DFT results

KGd(SeO4)2 [P-3m1]
functional: r2SCAN shifted to the HSE06 gap
RI at 589 nm (polarization ⊥ c): 1.63
refractive index along the c axis at 589 nm: 1.67

Ca2PtCu2 [Immm]
functional: r2SCAN
nearest-neighbour spacing d(Cu–Cu): 2.47 Å
d_NN(Pt–Cu): 2.59 Å
d_NN(Ca–Cu): 2.98 Å

Ti2NiCu [P4/mmm]
functional: r2SCAN
3d orbital population per Ti atom (occupied states): 3.0
normalized first moment of the occupied Ti 3d projected density of states about E_F: -1.94 eV
3d orbital population per Ni atom (occupied states): 8.8
normalized first moment of the occupied Ni 3d projected density of states about E_F: -2.48 eV
3d orbital population per Cu atom (occupied states): 9.6
normalized first moment of the occupied Cu 3d projected density of states about E_F: -3.50 eV

RbFe(SO4)2 [C2/m]
functional: HSE06
calculated direct band gap: 3.69 eV

AgScS2 [R3m]
functional: r2SCAN
zz component of the Ag electric-field-gradient tensor in its principal axis system: -8.84 ×10²¹ V/m²
(V_xx − V_yy)/V_zz at the Ag site: 0.00
zz component of the Sc electric-field-gradient tensor in its principal axis system: 0.10 ×10²¹ V/m²
(V_xx − V_yy)/V_zz at the Sc site: 0.00
Sc quadrupolar coupling constant C_Q (absolute value): 0.531 MHz
highest-frequency Sc NQR line: 0.114 MHz

Ti2AlC MAX phase
functional: r2SCAN
unscreened free-carrier plasma energy ħω_p: 3.96 eV
smallest principal Drude plasma energy ħω_p: 2.20 eV
energy of the lowest plasmon mode: 16.83 eV
solar absorptance of an opaque sample: 49 %
daylight transmission at 10 nm thickness: 29 %
energy width ΔE of the hyperbolic window: 0.00 eV

Ta3Mo [P4/nmm]
functional: r2SCAN
density of states at the Fermi level: 1.09 per eV per atom

C12H12ClCuN4O4S4 [P-1]
functional: r2SCAN+rVV10
average Cu Bader charge: 0.95 e
average C Bader charge: 0.26 e
average O Bader charge: -1.05 e
average N Bader charge: -1.34 e
average H Bader charge: 0.09 e
average S Bader charge: 0.28 e

Mg3HfPd12 [P4/mmm]
functional: r2SCAN
mean atoms-in-molecules (AIM) basin volume for Mg: 5.4 Å3
mean atoms-in-molecules (AIM) basin volume for Hf: 12.2 Å3
mean atoms-in-molecules (AIM) basin volume for Pd: 18.1 Å3

Ta2Ga3Al3 [P-4m2]
functional: r2SCAN
interband ε_2 at 0.5 eV: 8.6
interband ε_2 at 0.75 eV: 6.9
interband ε_2 at 1 eV: 12
interband ε_2 at 1.25 eV: 13
interband ε_2 at 1.5 eV: 12
interband ε_2 at 2 eV: 25

TiTaZn2 [P4/mmm]
functional: r2SCAN
11 component of the elastic stiffness tensor in Voigt notation: 263 GPa
12 component of the elastic stiffness tensor in Voigt notation: 68.3 GPa
13 component of the elastic stiffness tensor in Voigt notation: 107 GPa
33 component of the elastic stiffness tensor in Voigt notation: 191 GPa
44 component of the elastic stiffness tensor in Voigt notation: 123 GPa
66 component of the elastic stiffness tensor in Voigt notation: 41.7 GPa

NaBaNiH3 [P63/mmc]
functional: r2SCAN
mean atoms-in-molecules (AIM) basin volume for Na: 9.3 Å3
mean atoms-in-molecules (AIM) basin volume for Ba: 27.3 Å3
mean atoms-in-molecules (AIM) basin volume for Ni: 17.8 Å3
mean atoms-in-molecules (AIM) basin volume for H: 10.7 Å3

magnesium hydrogen selenite (Mg(HSeO3)2) [P21/c]
functional: r2SCAN
bulk modulus: 42 GPa

NbPdZn [Cmcm]
functional: r2SCAN
remark: metallic, and in good metals electrons carry most of the heat
Pugh's ratio B/G: 2.61
speed of sound (longitudinal): 5.08 km s⁻¹
transverse wave speed c_T: 2.56 km s⁻¹
mean acoustic wave velocity: 2.87 km s⁻¹
Debye characteristic temperature: 344 K
minimum lattice thermal conductivity κ_min: 0.92 W m⁻¹ K⁻¹

VSBr [P21/m]
functional: r2SCAN+rVV10
local magnetic moment on V: 1.72 Bohr magnetons
local magnetic moment on S: -0.09 Bohr magnetons

Sr5BiP2 [I4/mcm]
functional: r2SCAN+rVV10
Pugh's ratio B/G: 1.33
speed of sound (longitudinal): 4.02 km s⁻¹
transverse wave speed c_T: 2.46 km s⁻¹
mean acoustic wave velocity: 2.72 km s⁻¹
Debye characteristic temperature: 253 K
minimum lattice thermal conductivity κ_min: 0.49 W m⁻¹ K⁻¹

Mg2Pt3Cu [Cmmm]
functional: r2SCAN
unscreened free-carrier plasma energy ħω_p: 6.43 eV
smallest principal Drude plasma energy ħω_p: 6.20 eV
energy of the lowest plasmon mode: 16.84 eV
plasmonic quality factor −ε_1/ε_2 at 633 nm: 0.32
solar absorptance of an opaque sample: 34 %
daylight transmission at 10 nm thickness: 27 %

C8H5NOS2 [Pna21]
functional: r2SCAN+rVV10
d_NN(C–H): 1.08 Å
d_NN(C–O): 1.21 Å
d_NN(C–N): 1.33 Å
nearest-neighbour spacing d(C–C): 1.35 Å
d_NN(C–S): 1.72 Å

SrPdRhO6 [P312]
functional: HSE06
calculated direct band gap: 1.26 eV

K3Ce2USe6 [C2/m]
functional: r2SCAN+rVV10
mean atoms-in-molecules (AIM) basin volume for K: 21.6 Å3
mean atoms-in-molecules (AIM) basin volume for Ce: 21.6 Å3
mean atoms-in-molecules (AIM) basin volume for U: 22.9 Å3
mean atoms-in-molecules (AIM) basin volume for Se: 40.0 Å3

Mg6AuIn2 [P-62m]
functional: r2SCAN
11 component of the elastic stiffness tensor in Voigt notation: 102 GPa
12 component of the elastic stiffness tensor in Voigt notation: 32.9 GPa
13 component of the elastic stiffness tensor in Voigt notation: 32.3 GPa
33 component of the elastic stiffness tensor in Voigt notation: 66.0 GPa
44 component of the elastic stiffness tensor in Voigt notation: 17.8 GPa

AgAuZn3 [Cmcm]
functional: r2SCAN
Fermi-level DOS projected onto Ag 4d orbitals (per eV per Ag atom): 0.034
Fermi-level DOS projected onto Au 5d orbitals (per eV per Au atom): 0.049
Fermi-level DOS projected onto Zn 3d orbitals (per eV per Zn atom): 0.006

U2AsN2 [P-3m1]
functional: r2SCAN
11 component of the elastic stiffness tensor in Voigt notation: 231 GPa
12 component of the elastic stiffness tensor in Voigt notation: 90.9 GPa
13 component of the elastic stiffness tensor in Voigt notation: 81.2 GPa
33 component of the elastic stiffness tensor in Voigt notation: 224 GPa
44 component of the elastic stiffness tensor in Voigt notation: 90.7 GPa
14 component of the elastic stiffness tensor in Voigt notation: -5.8 GPa

Zr4MnNiP2 [Pm]
functional: r2SCAN
mean atoms-in-molecules (AIM) basin volume for Zr: 15.1 Å3
mean atoms-in-molecules (AIM) basin volume for Mn: 18.3 Å3
mean atoms-in-molecules (AIM) basin volume for Ni: 17.6 Å3
mean atoms-in-molecules (AIM) basin volume for P: 20.6 Å3